Computed values

formula & system & method & theoretical direct gap E$_g$,dir [eV] \\
\hline
WSeTe & isolated sheet, bilayer, parallel stacking, Te over Se & HSE06@PBE & 1.560 \\
SnS$_2$ & isolated sheet, bilayer, 0° twist, S over deeper-lying S & HSE06 & 2.593 \\
GaSe & isolated sheet, 180°-twisted bilayer with Se in the hollow position & HSE06 & 2.347 \\
In$_2$SeS & isolated sheet, 180°-twisted bilayer with Se in the hollow position & LDA (VWN) & 1.012 \\